Ge:Ga (N_Ga = 10^19.4 cm⁻³, T_growth = 900 °C) by VASP (PBEsol with hybrid band edges) => log10 of the holes per cm³ 19.40, acceptor level 0.00817 eV
Ba2PdAg in P2_1/m, monoclinic by r2SCAN => magnetic moment 0.00 μB per atom
K3Br2Cl in P-3m1 by r2SCAN => formation energy -2.07 eV per atom
HfO2: monoclinic HfO2 with 1 Si and 2 H added, and 1 Hf and 1 O removed, in charge state −2, structure 7ef6f2 by r2SCAN => energy from the start -3.25 eV
(101)-oriented LiBaPt surface in Pnma, orthorhombic by r2SCAN => work function 2.09 eV
CaMgF4 in C2/c by r2SCAN => density 3.19 g/cm³, energy above competing phases 37 meV/atom, cohesive energy 5.22 eV/atom
ZnTe (dopant: P, doping density: 10^16.75/cm³, growth: 700 °C at anion share 0.4) by our DFT code (r2SCAN) => log10 of the holes per cm³ 17.48, supersaturation -1.03 eV
CdGa2S4 in P-4m2, tetragonal by HSE06+D3 => formation energy -0.68 eV per atom
Pb3Cu2Si2S8 in C2 by HSE06 => computed least direct gap 2.24 eV
AlGaIn2Sb4 system at a strain level of −1.2 percent by VASP (mBJ) => radiative coefficient B 0.906 10⁻¹⁰ cm³/s, log10 of the direct electron Auger coefficient Cn -29.80 cm⁶/s, height of the lowest X or L valley -0.0431 eV
(111) facet of Rh (95 °C, 100 Pa) by RPBE (remark: counted from water less hydrogen) => energy of adsorbed O 0.67 eV
GaN: the GaN(10−10) surface with 4 Mg added and 3 Ga removed, structure 52d069 by r2SCAN => energy from the start -0.24 eV
(10-14)-oriented AcPaO4 surface in R-3m, rhombohedral by r2SCAN+rVV10 => ionization energy 5.34 eV
AuPS4 in C2, monoclinic by HSE06 => computed band gap 1.45 eV
(0001)-oriented SmPdP surface in P6_3/mmc, hexagonal by r2SCAN => work function 2.51 eV
cation-first AlGaIn2As4-on-AlGa3As2Sb2 heterojunction at a strain of +0% by HSE06 with PBE spin-orbit shift and PBE potential alignment (remark: positive if it keeps its carrier in the second material) => valence band offset 0.378 eV, conduction band offset -0.0715 eV
SrCoN in Cmcm, orthorhombic by r2SCAN+rVV10 => computed least direct gap 0.34 eV
Li3Pt2 in R-3m, rhombohedral by PBE => volume 14.7 Å³ per atom
NaBaSc(BO3)2 in R-3 by r2SCAN => magnetic moment 0.00 μB per atom
spinel CdAl2S4 in Fd-3m by r2SCAN+rVV10 => density 3.62 g/cm³, energy above competing phases -26 meV/atom, cohesive energy 4.17 eV/atom; vs measured: density = 3.65 g/cm³ (spinel, metastable high-pressure phase, X-ray density)
(11-20)-oriented YWN3 surface in R3c, rhombohedral by r2SCAN => ionization energy 5.76 eV
AgZnBr3 in C222, orthorhombic by r2SCAN+rVV10 => formation energy -0.75 eV per atom
LaAsS in Pnma, orthorhombic by r2SCAN => density 5.66 g/cm³, energy above competing phases -90 meV/atom, cohesive energy 5.15 eV/atom, states at Fermi level 0.00 per eV per atom
ZrRuSb in F-43m, (111) surface by r2SCAN+rVV10 => surface energy 1.65 J/m²
Hf2CO2 in P-3m1, (0001) surface by r2SCAN => surface energy 0.49 J/m²
(100)-oriented LiGaSi2N4 surface in Pm, monoclinic by r2SCAN (remark: may be polar) => surface energy 1.98 J/m²
CoAlO3 in R3c, rhombohedral, ion: Cu, by: interstitial by the learned potential PET-MAD (on structures that it relaxed and DFT didn't) => migration barrier for interstitial Cu, by a learned potential 4.02 eV, migration barrier for interstitial Cu in all three directions, by a learned potential 4.02 eV
silicon-face (111) surface of cubic SiC with fluorine on two-thirds of its sites and chlorine on one-third by PBEsol (remark: counted from the hydrogen-terminated face) => added surface stress -0.621 N/m
Sr3Y5Pt8 in Pm-3m, (110) surface by r2SCAN => surface energy 0.89 J/m²
Si: the Si(001) surface with 1 N and 1 H added, and 3 Si removed, structure ced2f1 by our DFT code (PBEsol) => energy from the start -0.42 eV
(01-12)-oriented rhombohedral AlF3 surface by r2SCAN+rVV10 => surface energy 1.19 J/m²
TlSrCl3 in Pnma by r2SCAN+rVV10 => density 4.59 g/cm³, cohesive energy 3.88 eV/atom